r²SCAN predicts that rhombohedral La₃S₃Cl in R3c has a density of 5.23 g/cm^3, an energy above the lowest-energy combination of other phases of 132 meV per atom, an energy of cohesion of 5.53 eV/atom and a DOS at the Fermi level of 0.75 per eV per atom.

r²SCAN gives tetragonal HfNi₂Si₃ in I4/mmm a density of 7.65 g/cm^3, an energy above the lowest-energy combination of other phases of -4 meV per atom, an energy of cohesion of 5.61 eV/atom and a DOS at the Fermi level of 0.30 per eV per atom.

When LaS2 (cubic) is measured, the density is 4.9 g/cm³ (theoretical density). When LaS2 (phase not stated) is measured, the cohesive energy is 377.81 kcal/mol. r²SCAN gives orthorhombic lanthanum disulfide (LaS₂) in Pnma a density of 4.82 g/cm^3, an energy above the lowest-energy combination of other phases of -10 meV per atom and an energy of cohesion of 5.43 eV/atom.

r2SCAN+U gives monoclinic LiCuFeF₆ in Pc a density of 4.05 g/cm^3 and an energy above the lowest-energy combination of other phases of 4 meV per atom.

r²SCAN predicts that tetragonal Fe₃CoIr₂Si₂ in P4̄m2 has a density of 11.26 g/cm^3, an energy above the lowest-energy combination of other phases of 32 meV per atom, an energy of cohesion of 5.69 eV/atom and a DOS at the Fermi level of 0.22 per eV per atom.

GGA-PBE predicts that MnP-type zirconium monotelluride has a density of 7.35 g/cm^3, an energy above the lowest-energy combination of other phases of 27 meV per atom, an energy of cohesion of 5.19 eV/atom and a DOS at the Fermi level of 0.43 per eV per atom.

r²SCAN predicts that hexagonal La₂Rh₃Ir₃B₄ in P6/mmm has a density of 12.11 g/cm^3, an energy above the lowest-energy combination of other phases of 45 meV per atom, an energy of cohesion of 6.58 eV/atom and a DOS at the Fermi level of 0.44 per eV per atom.

r2SCAN+rVV10 gives orthorhombic gadolinium oxyhydroxide (GdO(OH)) in Pmn2₁ a density of 7.01 g/cm^3, an energy above the lowest-energy combination of other phases of 31 meV per atom and an energy of cohesion of 5.88 eV/atom.